Computed values

* the gas-phase ligand exchange MoF6 + Al(CH3)3 → Mo(CH3)F5 + Al(CH3)2F: ωB97X-D3(BJ) reacting Mo-F bond length in reactant 1 1.82 angstrom, BO_Mayer(Mo–F) of the reacting bond in reactant 1 0.97, atomic charge of Mo in the first reactant from Hirshfeld population analysis 1.15 e, length of the reacting Al–C bond in the second reactant 1.96 angstrom, Mayer bond order in reactant 2 of the Al–C bond involved in the reaction 1.05, Hirshfeld partial charge on the Al atom of the second reactant 0.59 e
* ligand-exchange pathway from MoOF4 + Al(CH3)2Cl to MoOClF3 + Al(CH3)2F in the gas phase: ωB97X-D3(BJ) reacting Mo-F bond length in reactant 1 1.84 angstrom, BO_Mayer(Mo–F) of the reacting bond in reactant 1 0.90, atomic charge of Mo in the first reactant from Hirshfeld population analysis 1.13 e, length of the reacting Al–Cl bond in the second reactant 2.11 angstrom, Mayer bond order in reactant 2 of the Al–Cl bond involved in the reaction 1.14, Hirshfeld partial charge on the Al atom of the second reactant 0.58 e
* gaseous MoF(NH2)⁻, quartet, anion of: amidofluoromolybdenum: ωB97X-D3(BJ) (remark: a ground state's spin is unsure) Mo–F separation 1.961 angstrom, Mo–N separation 1.977 angstrom, bond angle ∠(F–Mo–N) 158 deg
* an intermediate of the gas-phase ligand exchange MoO2F2 + AlCl3 → MoO2ClF + AlCl2F, singlet, with both the old and the new bonds: ωB97X-D3(BJ) scissile Mo–F bond distance 2.14 angstrom, MBO(Mo–F) for the bond broken during the reaction 0.29, scissile Al–Cl bond distance 2.24 angstrom, MBO(Al–Cl) for the bond broken during the reaction 0.68, d(Mo–Cl) for the bond formed by the reaction 2.49 angstrom, Mayer bond index of the Mo-Cl bond that the reaction creates 0.61
* the transition state of the gas-phase protolysis MoOF4 + HCl → MoOClF3 + HF, singlet path: ωB97X-D3(BJ) interatomic distance R(Mo-F) of the cleaving bond 2.10 angstrom, Mayer bond order for the Mo-F bond being cleaved 0.44, interatomic distance R(H-Cl) of the cleaving bond 1.59 angstrom, Mayer bond order for the H-Cl bond being cleaved 0.45, length of the developing molybdenum–chlorine bond 2.61 angstrom, Mayer bond order (MBO) of the Mo–Cl bond being formed 0.60
* the transition state of the gas-phase silylation MoO2F2 + SiHCl3 → MoO2(SiCl3)F + HF, singlet path: ωB97X-D3(BJ) interatomic distance R(Mo-F) of the cleaving bond 2.11 angstrom, Mayer bond order for the Mo-F bond being cleaved 0.39, interatomic distance R(H-Si) of the cleaving bond 1.83 angstrom, Mayer bond order for the H-Si bond being cleaved 0.28, length of the developing molybdenum–silicon bond 2.79 angstrom, Mayer bond order (MBO) of the Mo–Si bond being formed 0.58
* ligand-exchange pathway from MoF6 + TiCl4 to MoClF5 + TiCl3F in the gas phase: ωB97X-D3(BJ) reacting Mo-F bond length in reactant 1 1.82 angstrom, BO_Mayer(Mo–F) of the reacting bond in reactant 1 0.97, atomic charge of Mo in the first reactant from Hirshfeld population analysis 1.15 e, length of the reacting Ti–Cl bond in the second reactant 2.16 angstrom, Mayer bond order in reactant 2 of the Ti–Cl bond involved in the reaction 1.20, Hirshfeld partial charge on the Ti atom of the second reactant 0.42 e
* prereaction complex for gas-phase formation of MoO(OSiF(OSiH3)2)F3 and HF from MoOF4 and SiF(OH)(OSiH3)2, singlet; second reactant: a molecular model of a silanol beside a fluoride; surface modeled: silica: ωB97X-D3(BJ) scissile Mo–F bond distance 1.85 angstrom, MBO(Mo–F) for the bond broken during the reaction 0.90, scissile H–O bond distance 0.96 angstrom, MBO(H–O) for the bond broken during the reaction 0.91, d(Mo–O) for the bond formed by the reaction 2.37 angstrom, Mayer bond index of the Mo-O bond that the reaction creates 0.23
* the transition state of the gas-phase ligand exchange MoO2F2 + SiH3N(CH3)2 → MoO2(N(CH3)2)F + SiH3F, singlet path: ωB97X-D3(BJ) interatomic distance R(Mo-F) of the cleaving bond 2.20 angstrom, Mayer bond order for the Mo-F bond being cleaved 0.28, interatomic distance R(Si-N) of the cleaving bond 2.01 angstrom, Mayer bond order for the Si-N bond being cleaved 0.59, length of the developing molybdenum–nitrogen bond 2.07 angstrom, Mayer bond order (MBO) of the Mo–N bond being formed 0.67
* the gas-phase protolysis MoOF4 + HCl → MoOClF3 + HF: ωB97X-D3(BJ) reacting Mo-F bond length in reactant 1 1.84 angstrom, BO_Mayer(Mo–F) of the reacting bond in reactant 1 0.90, atomic charge of Mo in the first reactant from Hirshfeld population analysis 1.13 e, length of the reacting H–Cl bond in the second reactant 1.28 angstrom, Mayer bond order in reactant 2 of the H–Cl bond involved in the reaction 0.99
* first-order saddle point on the gas-phase protolysis pathway from MoF6 + H2O2 to Mo(OOH)F5 + HF, singlet PES: ωB97X-D3(BJ) interatomic distance R(Mo-F) of the cleaving bond 2.20 angstrom, Mayer bond order for the Mo-F bond being cleaved 0.48, interatomic distance R(H-O) of the cleaving bond 1.28 angstrom, Mayer bond order for the H-O bond being cleaved 0.37, length of the developing molybdenum–oxygen bond 2.11 angstrom, Mayer bond order (MBO) of the Mo–O bond being formed 0.78
* protonolysis reaction MoF6 + HN(CH3)2 → Mo(N(CH3)2)F5 + HF in the gas phase: ωB97X-D3(BJ) reacting Mo-F bond length in reactant 1 1.82 angstrom, BO_Mayer(Mo–F) of the reacting bond in reactant 1 0.97, atomic charge of Mo in the first reactant from Hirshfeld population analysis 1.15 e, length of the reacting H–N bond in the second reactant 1.01 angstrom, Mayer bond order in reactant 2 of the H–N bond involved in the reaction 0.98
* homogeneous gas reaction MoF6 + CH3 → MoF5 + CH3F (abstraction route): ωB97X-D3(BJ) reacting Mo-F bond length in reactant 1 1.82 angstrom, BO_Mayer(Mo–F) of the reacting bond in reactant 1 0.97, atomic charge of Mo in the first reactant from Hirshfeld population analysis 1.15 e
* gas-phase reaction MoOF4 + SiH(OSiH3)3 → MoO(Si(OSiH3)3)F3 + HF, second reactant: a molecular model of a hydride; surface modeled: silica: ωB97X-D3(BJ) reacting Mo-F bond length in reactant 1 1.84 angstrom, BO_Mayer(Mo–F) of the reacting bond in reactant 1 0.90, atomic charge of Mo in the first reactant from Hirshfeld population analysis 1.13 e, length of the reacting H–Si bond in the second reactant 1.47 angstrom, Mayer bond order in reactant 2 of the H–Si bond involved in the reaction 0.97
* reaction intermediate of MoF6 + AlI3 → MoF5I + AlFI2 (ligand exchange, gas phase), singlet state, old and new bonds both present: ωB97X-D3(BJ) scissile Mo–F bond distance 2.18 angstrom, MBO(Mo–F) for the bond broken during the reaction 0.35, scissile Al–I bond distance 2.60 angstrom, MBO(Al–I) for the bond broken during the reaction 0.64, d(Mo–I) for the bond formed by the reaction 2.87 angstrom, Mayer bond index of the Mo-I bond that the reaction creates 0.90
* ligand-exchange pathway from MoF5 + AlH3 to MoHF4 + AlH2F in the gas phase: ωB97X-D3(BJ) reacting Mo-F bond length in reactant 1 1.81 angstrom, BO_Mayer(Mo–F) of the reacting bond in reactant 1 0.96, atomic charge of Mo in the first reactant from Hirshfeld population analysis 1.08 e, length of the reacting Al–H bond in the second reactant 1.59 angstrom, Mayer bond order in reactant 2 of the Al–H bond involved in the reaction 0.95, Hirshfeld partial charge on the Al atom of the second reactant 0.49 e
* pre-reactive complex for the protonolysis reaction MoF6 + N2H4 → Mo(NH2NH)F5 + HF in the gas phase, spin singlet: ωB97X-D3(BJ) scissile Mo–F bond distance 1.86 angstrom, MBO(Mo–F) for the bond broken during the reaction 0.92, scissile H–N bond distance 1.02 angstrom, MBO(H–N) for the bond broken during the reaction 0.94, d(Mo–N) for the bond formed by the reaction 2.26 angstrom, Mayer bond index of the Mo-N bond that the reaction creates 0.72
* reaction intermediate of MoOF4 + Al(CH3)2Cl → MoOClF3 + Al(CH3)2F (ligand exchange, gas phase), singlet state, old and new bonds both present: ωB97X-D3(BJ) scissile Mo–F bond distance 2.20 angstrom, MBO(Mo–F) for the bond broken during the reaction 0.30, scissile Al–Cl bond distance 2.39 angstrom, MBO(Al–Cl) for the bond broken during the reaction 0.43, d(Mo–Cl) for the bond formed by the reaction 2.43 angstrom, Mayer bond index of the Mo-Cl bond that the reaction creates 0.77
* homogeneous gas reaction MoOF4 + H → MoOF3 + HF (abstraction by H): ωB97X-D3(BJ) reacting Mo-F bond length in reactant 1 1.84 angstrom, BO_Mayer(Mo–F) of the reacting bond in reactant 1 0.90, atomic charge of Mo in the first reactant from Hirshfeld population analysis 1.13 e
* transition state for MoF6 + Si(CH3)(OSiH3)3 → Mo(CH3)F5 + SiF(OSiH3)3 in the gas phase, singlet path; second reactant: a molecular model of a methyl; surface modeled: a low-k organosilicate: ωB97X-D3(BJ) interatomic distance R(Mo-F) of the cleaving bond 2.02 angstrom, Mayer bond order for the Mo-F bond being cleaved 0.49, interatomic distance R(Si-C) of the cleaving bond 2.08 angstrom, Mayer bond order for the Si-C bond being cleaved 0.52, length of the developing molybdenum–carbon bond 2.37 angstrom, Mayer bond order (MBO) of the Mo–C bond being formed 0.73
* pre-reaction complex of the gas-phase reaction MoOF4 + Si(NH2)4 → MoO(NH2)F3 + SiF(NH2)3, singlet; second reactant: a molecular model of an amino group; surface modeled: silicon nitride: ωB97X-D3(BJ) scissile Mo–F bond distance 1.86 angstrom, MBO(Mo–F) for the bond broken during the reaction 0.86, scissile Si–N bond distance 1.79 angstrom, MBO(Si–N) for the bond broken during the reaction 0.93, d(Mo–N) for the bond formed by the reaction 2.40 angstrom, Mayer bond index of the Mo-N bond that the reaction creates 0.42
* MoF6 + TiCl4 → MoClF5 + TiCl3F ligand-exchange transition state in the gas phase, 2-step reaction in the singlet state, step 2: ωB97X-D3(BJ) scissile Mo–F bond distance 2.09 angstrom, MBO(Mo–F) for the bond broken during the reaction 0.41, scissile Ti–Cl bond distance 2.45 angstrom, MBO(Ti–Cl) for the bond broken during the reaction 0.56, d(Mo–Cl) for the bond formed by the reaction 2.51 angstrom, Mayer bond index of the Mo-Cl bond that the reaction creates 0.75
* MoOF4 + cyclo-(CH2SiH2CH2SiH2) → MoO(CH2SiH2CH2SiH2F)F3 transition state (gas phase), singlet path; second reactant: a molecular model of a carbosilane ring of two Si; surface modeled: a low-k organosilicate: ωB97X-V interatomic distance R(Mo-F) of the cleaving bond 2.15 angstrom, Mayer bond order for the Mo-F bond being cleaved 0.33, interatomic distance R(Si-C) of the cleaving bond 2.24 angstrom, Mayer bond order for the Si-C bond being cleaved 0.47, length of the developing molybdenum–carbon bond 2.25 angstrom, Mayer bond order (MBO) of the Mo–C bond being formed 0.74
* transition state of the gas-phase ligand exchange MoOF4 + SiH3N(CH3)2 → MoO(N(CH3)2)F3 + SiH3F, singlet PES: ωB97X-V interatomic distance R(Mo-F) of the cleaving bond 2.21 angstrom, Mayer bond order for the Mo-F bond being cleaved 0.31, interatomic distance R(Si-N) of the cleaving bond 2.05 angstrom, Mayer bond order for the Si-N bond being cleaved 0.55, length of the developing molybdenum–nitrogen bond 2.12 angstrom, Mayer bond order (MBO) of the Mo–N bond being formed 0.67